Calculated properties

Pb3Cd3Sb2WO14 (space group #150) / DFT (PBE) / computed minimum vertical band gap 2.488 eV
octalithium silicate (space group #185) / DFT (PBE) / computed minimum vertical band gap 4.690 eV
WGePbO6 (space group #3), under 2 GPa / HSE06@PBE / computed minimum vertical band gap 4.676 eV
ordered MgS0.25Se0.75 (space group #160) / HSEsol / computed minimum vertical band gap 3.532 eV
GeSSe, sheet / hybrid DFT (HSE06) (remark: doubtful: the step to a band edge, which was taken from another method's bands, may not hold here) / computed minimum vertical band gap 1.463 eV
BiAgK2I6 (space group #225), under 2 GPa / HSE06@PBE / computed minimum vertical band gap 2.405 eV
rhombohedral BTO, -0.5% [0001] uniaxial strain / GW (G0W0 from PBE) / computed minimum vertical band gap 4.677 eV; vs measured: unstrained BaTiO3 (tetragonal, P4mm): smallest direct gap = 3.05 eV (single crystal, 298 K, from k^2 extrapolation, optical absorption edge)
GaInSc2Se6 (space group #146), (0001)-plane biaxial strain: +2% / GW (G0W0 from PBE) / computed minimum vertical band gap 1.321 eV